Computed values

We ran PET-OMat-S (machine-learned potential) on Ti₃Mo₃N₄ in P4mm and found that its G_Hill is 103.2 GPa, its Hill-averaged Young's modulus is 273.3 GPa, its elastic tensor component C11 is 415.6 GPa, its elastic tensor component C12 is 232.3 GPa, its elastic tensor component C13 is 152.2 GPa and its elastic tensor component C33 is 424.4 GPa. When AsPO₄ in Cmcm is calculated with HSE, the E_f is -1.8 eV/atom. When Ge₂SeTe in R3m (uniaxial strain ∥ [11̄00]: +1.5%) is calculated with rVV10, the total energy per atom referenced to zero strain is 0.914 meV atom⁻¹ and the uniaxial tensile stress (negative in compression) is 0.684 GPa. When Ti₃S₂Te₄ in P3m1 is calculated with LDA, the volume is 23 Å^3/atom. When Nb₂Mo₄IrPt in Pm is calculated with r²SCAN, the calculated energy gap is 0.0 eV. When In₃BiTe₄ in I4/mmm is calculated with r²SCAN, the frequency of the lowest Γ-point optical mode (negative values denote imaginary frequencies) is 35.28 cm⁻¹. We ran GLLB-SC on C2HgN2S2 in P21/c and found that its calculated energy gap is 4.1 eV. When Pb6Se3TeS2 in C2/m is calculated with GGA-PBEsol (remark: without LO-TO splitting), the maximum zone-center phonon frequency (no LO-TO splitting) is 190 cm⁻¹.